tetragonal Ta2Co [I4/mcm, No. 140] by hybrid DFT (HSE06) => electronic DOS in a window of about ±0.2 eV centered on the Fermi energy 0.675 states/eV per atom
tetragonal ZrTi2InC [P4/mmm, No. 123] by DFT (r2SCAN) => electronic DOS in a window of about ±0.2 eV centered on the Fermi energy 0.772 states/eV per atom, direction-averaged ωp 2.833 eV, Drude ħω_p (ab-plane component) 2.627 eV, ωp ∥ c 3.206 eV, directionally averaged resistivity–mean free path product 16.28 10⁻¹⁶ Ω m², resistivity–mean free path product in the basal plane 18.18 10⁻¹⁶ Ω m²
rhombohedral Pb3Ge5 [R3m, No. 160], same cell size and shape as Sn3Ge5 by DFT (r2SCAN) => electronic DOS in a window of about ±0.2 eV centered on the Fermi energy 0.187 states/eV per atom
Rh2In3 [P-3m1], at 8 GPa by vdW-DF-cx => electronic DOS in a window of about ±0.2 eV centered on the Fermi energy 0.606 states/eV per atom
hexagonal Hf2S [P6_3/mmc, No. 194] by mBEEF (remark: doubtful) => electronic DOS in a window of about ±0.2 eV centered on the Fermi energy 0.435 states/eV per atom
orthorhombic Ga3InNAs3 [Amm2, No. 38] by hybrid DFT (HSE06) => electronic DOS in a window of about ±0.2 eV centered on the Fermi energy 0.131 states/eV per atom
orthorhombic MnNi5 [Cmmm, No. 65], same cell size and shape as TaNi5 by HISS => electronic DOS in a window of about ±0.2 eV centered on the Fermi energy 0.278 states/eV per atom, degree of spin polarisation around EF -26.56 %, largest on-site spin moment 4.111 μB
monoclinic InP3Sb4 [Cm, No. 8], same cell size and shape as InB3Sb4 by OFR2 => electronic DOS in a window of about ±0.2 eV centered on the Fermi energy 0.445 states/eV per atom
TaCuRhZn [I-4m2] by LDA (VWN) => electronic DOS in a window of about ±0.2 eV centered on the Fermi energy 1.050 states/eV per atom, Fermi-surface average of vF 1.678 10⁵ m/s
CaF2-type PtAl2, ε = +2.4% along [111], all other strain components zero by rev-vdW-DF2 => electronic DOS in a window of about ±0.2 eV centered on the Fermi energy 0.408 states/eV per atom, Fermi-surface average of vF 9.650 10⁵ m/s, ΔE vs. the undeformed cell 6.005 meV per atom, axial stress under uniaxial loading (tensile positive) 4.426 GPa
tetragonal Ti2AlRh [P4/mmm, No. 123] by optB86b-vdW+SOC => electronic DOS in a window of about ±0.2 eV centered on the Fermi energy 1.112 states/eV per atom
tetragonal SrPdAuSi2 [I-4m2, No. 119], -2.4% [110] uniaxial strain by DFT-PBEsol => electronic DOS in a window of about ±0.2 eV centered on the Fermi energy 0.456 states/eV per atom, ΔE vs. the undeformed cell 2.967 meV per atom, axial stress under uniaxial loading (tensile positive) -2.252 GPa